Computed values

PtCsH2 [Cmcm], lattice parameters set to FrPtH2 values by r²SCAN -> lowest Γ-point phonon frequency excluding acoustic modes (imaginary reported as negative) 15.41 cm-1
Ba6SrCa2Zn3 [Cmm2] by r²SCAN -> lowest Γ-point phonon frequency excluding acoustic modes (imaginary reported as negative) 25.05 cm-1
In6Au2AgNi3 [R-3], under biaxial strain of +3% in the (0001) plane by PBEsol -> lowest Γ-point phonon frequency excluding acoustic modes (imaginary reported as negative) 56.94 cm-1
ordered In2.5Ga0.5S4 [I-4], +2% uniaxial strain parallel to [110] by PET-OMAD-S (machine-learned potential) -> lowest Γ-point phonon frequency excluding acoustic modes (imaginary reported as negative) 28.98 cm-1
PbTe [P6_3/mmc], +1.6% uniaxial strain parallel to [11-20] by LDA (remark: doubtful: the smearing may have much effect on the result) -> lowest Γ-point phonon frequency excluding acoustic modes (imaginary reported as negative) 44.81 cm-1
Cd2MgAsClI2 [Pm] by r²SCAN -> lowest Γ-point phonon frequency excluding acoustic modes (imaginary reported as negative) 26.18 cm-1, mean clamped-ion dielectric constant 4.618, polarization-averaged long-wavelength refractive index 2.149
ordered AgI0.75Br0.25 [I-42m] by SevenNet-0 (machine-learned potential) -> lowest Γ-point phonon frequency excluding acoustic modes (imaginary reported as negative) 25.61 cm-1
PbAg3Ba [I4mm] by WC -> lowest Γ-point phonon frequency excluding acoustic modes (imaginary reported as negative) -36.71 cm-1
TiVSiC3 [P3m1], at a pressure of 3 GPa by PET-OMat-S (machine-learned potential) -> lowest Γ-point phonon frequency excluding acoustic modes (imaginary reported as negative) 97.35 cm-1
In2NiPd [Fm-3m] by BEEF-vdW -> lowest Γ-point phonon frequency excluding acoustic modes (imaginary reported as negative) 91.43 cm-1
In3GaP3As [Pm] by PET-MAD-S 1.6 (machine-learned potential) -> lowest Γ-point phonon frequency excluding acoustic modes (imaginary reported as negative) 58.46 cm-1
ScCu2YO4 [P-3m1] by PBEsol -> lowest Γ-point phonon frequency excluding acoustic modes (imaginary reported as negative) 42.51 cm-1, mean clamped-ion dielectric constant 5.596, polarization-averaged long-wavelength refractive index 2.366, n_e − n_o -0.147
Fe5W3 [P4/mmm] by HSE06 -> lowest Γ-point phonon frequency excluding acoustic modes (imaginary reported as negative) 59.64 cm-1
TiTaCN [Imm2] by MACE-MPA-0 (machine-learned potential) -> lowest Γ-point phonon frequency excluding acoustic modes (imaginary reported as negative) 134.3 cm-1
LiBa4CuC2O10 [I-42m] by r²SCAN -> lowest Γ-point phonon frequency excluding acoustic modes (imaginary reported as negative) 61.68 cm-1
ZnCd3BeTe5 [R3m] by r²SCAN -> lowest Γ-point phonon frequency excluding acoustic modes (imaginary reported as negative) 22.80 cm-1, average κ_L at room temperature 3.567 W/m-K, phonon thermal conductivity perpendicular to the c-axis at room temperature 3.804 W/m-K, orientation-averaged phonon thermal conductivity at room temperature for isotopically pure material 3.632 W/m-K